Calculated properties

vitreous GeSe, reaction Ge-Se + H2O → Ge-OH + H-Se of one molecule with one Ge-Se bond, at one 2.37 Å bond picked as typical, with the attacked Ge bonded to 2 Se and 2 Ge, and the leaving Se to 2 Ge at an angle of 107° to the bond
functional: r2SCAN+rVV10
remark: a learned potential made the glass; other bonds change too
zero-point shift in the energy of the molecular precursor state at the bond (free gas and empty glass as reference): 0.06 eV

reaction Ru(CH2CHCHCH2)(PhEt)* → Ru(cyclo[C(CHCH3)CHCHCHCHCH])(CH2CHCHCH2)* + H* on Ru(0001), PhEt: ethylbenzene
functional: optB88-vdW//rev-vdW-DF2
remark: this method puts whole depositions too far uphill; a bond is so stretched that an adsorbate may be little more than its pieces; an adsorbate's ring lies on the surface, and has nearly left its metal
reaction energy with each species adsorbed separately: -0.91 eV

diamond cubic Si, pair made of a substitutional Bi impurity and a substitutional Te impurity (Bi(Si)–Te(Si)), charge 0, spin 1/2, about C3v symmetry, nucleus: Si with 3 Si at 2.33 to 2.34 Å and 1 Te at 2.58 Å, with the most spin, mean of 3 alike
functional: r2SCAN on HSE06 geometries
remark: probably depends on the cell's size
site spin magnetisation (Voronoi-cell integration): 0.092 electrons

chlorinated rutile TiO2(110), with 2.6 terminal Cl and 2.6 bridging Cl per nm², recoil ejection of O from the surface, kick along the outward normal to the O atom, which has 2 O-Ti bonds to the surface and lies 1.26 Å below the highest atom, 1.15 nm² cell at 0 K
functional: r2SCAN molecular dynamics
remark: not checked against measurements
min. recoil energy required for ejection: 8.29 eV
ratio of the threshold recoil energy Tth to the fixed-atom removal energy E_rem: 1.05

zirconium boride (ZrB2) [P6/mmm, no. 191], Cl at a vacancy trap on the Zr sublattice, Cl next to 4 B and 2 Zr, including the vacancy's formation, Cl taken from HCl with release of H2, removed Zr referred to the pure element
functional: RPBE on rescaled r2SCAN geometries
remark: not checked against measurements
dissolution energy neglecting zero-point vibrations: 9.94 eV
solution energy including r2SCAN zero-point energy: 9.95 eV

Cu-Al compound CuAl2 [I4/mcm, no. 140], freestanding 1.1-nm-thick (100)-oriented thin film, 11 atomic layers, both faces Al-terminated and cut 1.09 Å above the next Al layer, with 3.5 O atoms/nm² adsorbed in an ordered layer on the top face, 300 K, current along [010]
functional: r2SCAN
remark: not checked against measurements; partly reconstructed from the ideal cut
ballistic conductance per unit width for a Fermi level shift of -0.2 eV: 7.35 G₀/nm
ballistic conductance per unit width for a Fermi level shift of -0.1 eV: 6.77 G₀/nm
ballistic conductance per unit width for a Fermi level shift of +0.1 eV: 7.05 G₀/nm
ballistic conductance per unit width for a Fermi level shift of +0.2 eV: 7.36 G₀/nm

wurtzite AlN, Ta at the Al position (Ta(Al)), charge 0, spin 1, about C3v symmetry, nucleus: Al with 4 N at 1.87 to 1.92 Å, 2.88 Å from the atom with the most spin, mean of 3 alike
functional: HSE06
remark: the isotropic part lacks core polarization
principal ²⁷Al hyperfine coupling of smallest magnitude: 11.0 MHz
intermediate-magnitude principal value of the ²⁷Al hyperfine tensor: 11.6 MHz
principal ²⁷Al hyperfine coupling of largest magnitude: 11.9 MHz

gas-phase reaction AuMe3(NCMe) → AuMe3 + MeCN, NCMe: acetonitrile
functional: a collision-limit estimate on CCSD(T)//PBE0-D3(BJ)
remark: not checked against measurements
log₁₀ of the upper-bound high-pressure-limit rate coefficient in s⁻¹ at 200 °C: 8.7
log₁₀ of the upper-bound high-pressure-limit rate coefficient in s⁻¹ at 300 °C: 10.3
log₁₀ of the upper-bound high-pressure-limit rate coefficient in s⁻¹ at 400 °C: 11.4

gas-phase dissociative ionization e⁻ + Zn(SMe) → Zn + SMe⁺ (rearranged) + 2 e⁻
functional: ωB97M-V//ωB97X-D3(BJ)
remark: not checked against measurements
0 K thermochemical threshold energy: 8.76 eV

amorphous oxide with a metal composition of In:Ga:Zn = 1:2:1, O atom (bonded to 2 Ga and 1 Zn; 2.69 Å from the defect) at an O vacancy holding one H (charge +1; as H on metal; the missing O was bonded to 1 In and 2 Ga; nearest metals Ga at 1.6 Å, Ga at 2.8 Å, In at 2.8 Å, In at 2.9 Å and Zn at 3.2 Å)
functional: r2SCAN
remark: such values missed their lab check; a learned potential made the glass
¹⁷O QCC (C_Q): 5.35 MHz
asymmetry parameter of the nuclear quadrupole interaction: 0.56

fluorinated rutile SnO2 (110) facet with 9.3 × 10¹⁴ F atoms/cm², reaction Sn(CH3)2* + F* + Al(CH3)3(g) → Sn(CH3)3* + AlF(CH3)2(g) at a top Sn atom (originally bonded to 5 O and 1 F), 1.29 nm² cell
functional: rev-vdW-DF2//r2SCAN+rVV10
remark: not checked against measurements; a state may be metastable; sensitive to the slab's thickness
reaction energy for uptake of the ligand: -0.77 eV

hafnon (HfSiO4), pair made of La at the Hf position and La at the Hf position (La(Hf)–La(Hf)), charge 0, spin 1, about C1 symmetry
functional: PBEsol on HSE06 geometries
remark: the defect's images may have set the spin's place
total net spin on hafnium atoms: -0.02 electrons
total net spin on lanthanum atoms: 0.04 electrons
total net spin on oxygen atoms: 2.00 electrons
total net spin on silicon atoms: -0.02 electrons

amorphous In-Ga-Zn oxide (In:Ga:Zn = 2:1:2), O atom (bonded to 2 In and 2 Zn at 1.99 to 2.19 Å), defect-free, quenched sample 6
functional: HSE06 on r2SCAN geometries
remark: such values missed their lab check; a learned potential made the glass
¹⁷O QCC (C_Q): 1.72 MHz

hydroxylated (0001) surface of wurtzite ZnO with 5.6 bridging OH groups per nm², O atom (in C2H3O2; bonded to C, and to Zn of the surface; one of 2 alike) of the adsorbed product of the step OH* + AcOH → OAc* + H2O, coverage 0.92 per nm²
functional: r2SCAN ΔSCF on r2SCAN+rVV10 geometries
remark: the slab has an unscreened polarization field; the slab's own field lowers the top's lines by roughly 0.2 eV against the substrate's; the product may have lower forms
O 1s core-level binding energy (CLBE, from the surface's pre-adsorption vacuum level, aligned to one measured peak): 535.08 eV
O 1s chemical shift referenced to the substrate's own O 1s line: 1.80 eV
initial-state O 1s chemical shift referenced to the substrate signal: 0.55 eV

amorphous oxide with a metal composition of In:Ga:Zn = 3:1:1, metal with a share of the trapped electrons at interstitial H (charge -1; with two electrons trapped on metals)
functional: LAK ΔSCF on r2SCAN geometries
remark: not checked against measurements; a learned potential made the glass; most sites may ionize in a larger cell; some sites aren't minima in HSE06; most sites include a lasting rearrangement of the glass; most sites are probably less stable than at charge +1
1σ of the In 3d CLS (N = 38 sites with In as that atom): 0.26 eV

*BCl2 → *BCl + *Cl over Rh(100)
functional: rev-vdW-DF2
remark: this method missed its lab check; no saddle was found on the path
activation energy along the proposed path, from the adsorbed reactant: 0.26 eV

substitutional Ni on the Rh site at the Σ3 (112)[1-10] symmetric tilt grain boundary of CsCl-type RhAl, one solute atom per 0.87 nm²
functional: RPBE
remark: not checked against measurements
ΔW_sep per solute atom (Rice-Wang), solute at the most stable site of either fracture surface, negative for embrittlement: -0.15 eV

single adsorbed platinum atom on (100)-oriented copper strained 3% in biaxial tension
functional: r2SCAN+rVV10
nearest Cu neighbor distance at the minimum-energy binding site: 2.44 Å
zad − z_top(clean) at the lowest-energy site: 1.52 Å
atoms-in-molecules (AIM) charge at the lowest-energy site: -0.58 e
adatom spin moment magnitude (Hirshfeld) at the preferred adsorption site: 0.00 μ_B

adsorbed O atom on the Si-terminated (112) surface of tetragonal WSi2 carrying 9.6 preadsorbed CO per nm², 1.24 nm² cell
functional: rev-vdW-DF2
remark: the surface itself rearranges; the layer rearranges into a lower form than its reference; an adsorbed state may be short-lived; the layer has a lower arrangement that the search missed; the search may have missed a lower arrangement of the layer; may include a further rebuilding of the surface; the layer is metastable
shortest interfacial O–Si bond, adsorbate O to surface Si: 1.67 Å

niobium nitride (Nb4N3) [I4/mmm, no. 139], vacancy-mediated migration of Fe, on Nb's site, paired with a vacancy of Nb
functional: PBEsol on r2SCAN geometries
remark: not checked against measurements
impurity–vacancy binding energy (positive if attractive): 0.01 eV

calcium-doped Hf0.75Zr0.25O2, monoclinic P21/c polymorph, 3.12% cation-site substitution, 1.56% of O sites vacant as compensation, stress-free, one quasi-random Hf23Zr8CaO63 cell
functional: HSE06
remark: not checked against measurements
computed bandgap (counting any defect levels): 5.4 eV

decomposition of Si3H8* to SiH3SiHSiH3* + H* on Ru/Si-terminated RuSi(110) in the CsCl structure type, preloaded with 7.2 Cl/nm², 0.97 nm² cell
functional: RPBE//rev-vdW-DF2
remark: the barrier may be too high, as the path starts above the reactants' lowest state; the surface itself rearranges; the clean surface was searched harder than the layer
difference in gas-referenced transition-state energy between the covered and clean surfaces (covered − clean): 2.44 eV

a-InGaZnO4 at a low density of 4.75 g/cm³, O atom (neighbours Ga at 1.81 Å (which has 3 O), Ga at 1.91 Å (4 O), In at 2.22 Å (5 O); 3.14 Å from the defect) at an O vacancy (charge +2; the missing O was bonded to 1 In and 1 Ga; nearest metals In at 2.4 Å, Ga at 2.5 Å, In at 3.0 Å, Ga at 3.3 Å and Zn at 3.3 Å)
functional: LAK with a full core hole on r2SCAN geometries
remark: such values missed their lab check; a learned potential made the glass; includes a lasting rearrangement of the glass
O K-edge NEXAFS onset shift referenced to the same atom without the defect: -0.41 eV
O K-edge XANES centroid shift (same atom, with defect minus without): -0.09 eV

CHCHCHCC/Ir(100) adsorption system
functional: rev-vdW-DF2
shortest interfacial C–Ir bond, adsorbate C to surface Ir: 1.98 Å
largest C-C bond length inside the adsorbate: 1.46 Å
C–H bond length in the adsorbate: 1.10 Å